According to LAK on r²SCAN geometries, an In atom (bonded to 6 O; 3.64 Å from the defect) at an O vacancy (charge 0; the missing O was bonded to 3 In and 1 Ga; nearest metals Ga at 1.6 Å, In at 2.0 Å, In at 2.6 Å, In at 2.6 Å and In at 3.6 Å) in amorphous In-Ga-Zn oxide (In:Ga:Zn = 3:2:1) (remark: such values missed their lab check, which had only other elements; a learned potential made the glass) has a ¹¹⁵In quadrupolar coupling constant C_Q of -179 MHz.
According to harmonic transition-state theory on RPBE//rev-vdW-DF2, the reaction AlCl3* → AlCl2* + Cl* on Al-terminated Ni2Al3(10-11) has a decadic logarithm of the forward rate coefficient in s⁻¹ at 200 °C of 8.2, a decadic logarithm of the forward rate coefficient in s⁻¹ at 300 °C of 9.1, a decadic logarithm of the forward rate coefficient in s⁻¹ at 400 °C of 9.7, a log10 of the reverse rate constant in s⁻¹ at 300 °C, per site at unit coverages of 8.5 and a base-10 logarithm of the reactive sticking coefficient at 300 °C of 0.0.